{"compound": "monoclinic ZrO2", "space_group": "P21/c", "system": "La on Zr's site next to interstitial H, charge -1, spin 1/2, about C1 symmetry, nucleus: O with 4 Zr at 2.14 to 2.26 Å, 2.19 Å from the atom with the most spin", "method": "DD-PBE0 on HSE06 geometries", "remark": "this charge is never the stable one", "¹⁷O Fermi contact term [MHz]": -0.36, "anisotropic ¹⁷O hyperfine coupling constant b (A∥ = a + 2b) [MHz]": -6.54, "¹⁷O C_Q [MHz]": -0.62, "Voronoi spin population of the atom [electrons]": 0.076}
{"compound": "rutile GeO2", "system": "substitutional molybdenum on the germanium site (MoGe), charge +1, spin 1/2, about D2h symmetry, nucleus: O with 3 Ge at 1.85 to 1.92 Å, 4.5 Å from the atom with the most spin, mean of 4 alike", "method": "PBEsol on HSE06 geometries", "¹⁷O Fermi contact term [MHz]": -1.35, "anisotropic ¹⁷O hyperfine coupling constant b (A∥ = a + 2b) [MHz]": -0.51, "¹⁷O C_Q [MHz]": 7.69, "Voronoi spin population of the atom [electrons]": 0.003}
{"compound": "alpha-quartz O2Si", "space_group": "P3_221", "system": "substitutional rhenium on the silicon site (ReSi), charge +1, spin 1, about C2 symmetry, nucleus: O with 2 Si at 1.60 to 1.62 Å, 4.14 Å from the atom with the most spin, mean of 2 alike", "method": "PBEsol on HSE06 geometries", "¹⁷O Fermi contact term [MHz]": -1.03, "anisotropic ¹⁷O hyperfine coupling constant b (A∥ = a + 2b) [MHz]": -0.32, "¹⁷O C_Q [MHz]": -4.93, "Voronoi spin population of the atom [electrons]": 0.003}
{"compound": "monoclinic HfO2", "space_group": "P2_1/c", "system": "substitutional iridium on the hafnium site (IrHf), charge -2, spin 1/2, about C1 symmetry, nucleus: O with 1 Ir at 1.99 Å and 3 Hf at 2.11 to 2.25 Å, 1.99 Å from the atom with the most spin", "method": "r²SCAN on HSE06 geometries", "remark": "this charge is never the stable one; in a test radical the isotropic part was over 25% off the all-electron value", "¹⁷O Fermi contact term [MHz]": -13.1, "anisotropic ¹⁷O hyperfine coupling constant b (A∥ = a + 2b) [MHz]": -10.2}
{"compound": "theta-Al2O3", "space_group": "C2/m", "system": "Mg on Al's site next to interstitial H, charge +1, spin 1/2, on the Al site with 6 O at a mean 1.93 Å, about C1 symmetry, nucleus: O with 2 Al at 1.73 Å and 1 Mg at 1.94 Å, 2.82 Å from the atom with the most spin", "method": "r²SCAN on HSE06 geometries", "remark": "HSE06, which gave the structure, may spread the hole too far; in a test radical the isotropic part was over 25% off the all-electron value", "¹⁷O Fermi contact term [MHz]": -6.38, "anisotropic ¹⁷O hyperfine coupling constant b (A∥ = a + 2b) [MHz]": -7.49}
{"compound": "ordered Hf0.5Zr0.5O2", "space_group": "Pc", "system": "strontium–magnesium defect pair (SrHf–MgHf), polar orthorhombic phase, Hf and Zr in alternate (001) planes, charge -1, spin 1/2, about C1 symmetry, nucleus: O with 1 Hf at 2.09 Å, 2 Zr at 2.10 to 2.20 Å and 1 Mg at 2.31 Å, 2.85 Å from the atom with the most spin", "method": "DD-PBE0 on HSE06 geometries", "remark": "this charge is never the stable one", "¹⁷O Fermi contact term [MHz]": -5.75, "anisotropic ¹⁷O hyperfine coupling constant b (A∥ = a + 2b) [MHz]": -2.83, "¹⁷O C_Q [MHz]": -1.08, "Voronoi spin population of the atom [electrons]": 0.015}
{"compound": "β-Ga2O3", "space_group": "C2/m", "system": "S on O's site next to Zn on Ga's site, charge 0, spin 1/2, on the Ga site with 4 O at a mean 1.84 Å and the O site with 3 Ga at a mean 1.91 Å, about Cs symmetry, nucleus: O with 4 Ga at 1.88 to 2.10 Å, 2.96 Å from the atom with the most spin, mean of 2 alike", "method": "r²SCAN on HSE06 geometries", "remark": "this charge is never the stable one; in a test radical the isotropic part was over 25% off the all-electron value", "¹⁷O Fermi contact term [MHz]": -4.79, "anisotropic ¹⁷O hyperfine coupling constant b (A∥ = a + 2b) [MHz]": -4.07}
{"compound": "HfSiO4", "space_group": "I41/amd", "system": "Y on Hf's site, charge 0, spin 1/2, about C1 symmetry, nucleus: O with 1 Si at 1.66 Å and 2 Hf at 2.11 to 2.82 Å, with the most spin", "method": "DD-PBE0 on HSE06 geometries", "remark": "the defect's images may have set the spin's place", "¹⁷O Fermi contact term [MHz]": -55.8, "anisotropic ¹⁷O hyperfine coupling constant b (A∥ = a + 2b) [MHz]": -92.8, "¹⁷O C_Q [MHz]": -9.81, "Voronoi spin population of the atom [electrons]": 0.573}